First-principles data

Task: estimate the DD-RSH-CAM with spin-orbit coupling result for Sr8Sb4OF2 (I4/mmm).
Answer: calculated band-gap energy 1.58 eV

Task: estimate the GW (G₀W₀@r²SCAN) result for Ba3Ga3NbSi2O14 (P321) (start: r²SCAN).
Answer: calculated band-gap energy 5.95 eV

Q: What does HSE06 hybrid DFT give for Cu8Ti15NbO40 (P1)?
A: The calculated band-gap energy is 1.38 eV.

Task: estimate the DD-r²SCANH result for zircon-type HoPO4 (remark: 4f levels left out).
Answer: calculated band-gap energy 9.92 eV

Q: What does G0W0 with spin-orbit coupling give for Sr4Sb2O (I4mm)?
A: The calculated band-gap energy is 1.88 eV.

Task: estimate the HSE06 hybrid DFT result for KZn4SbO7 (P6_3mc, #186).
Answer: calculated band-gap energy 2.88 eV

Task: estimate the HSE06 hybrid DFT result for Hg3BeS4 (Pmn2_1, #31).
Answer: calculated band-gap energy 1.42 eV

Q: What does HSE06 hybrid DFT give for cubic Cs3AlF6 (Fm-3m, #225)?
A: The calculated band-gap energy is 8.76 eV.